crystal, case, method, carbon-13 contact hyperfine coupling [MHz], "dipolar part of the ¹³C hyperfine interaction, (A∥ − A_iso)/2 [MHz]", atomic spin population (Voronoi partitioning) [electrons], s contribution to the site's PAW-sphere spin magnetisation [electrons], net p-electron spin within the atom's projector augmented-wave sphere [electrons]
4H-SiC, "defect pair of Si-site Ga and Si-site vanadium, 4H polytype, charge -1, spin 1/2, on the hexagonal site of Si and the quasi-cubic site of Si, about Cs symmetry, nucleus: C with 2 Si at 1.84 Å, 1 V at 1.92 Å and 1 Ga at 2.02 Å, 1.92 Å from the atom with the most spin", HSE, -23.6, -2.01, -0.028, -0.004, -0.025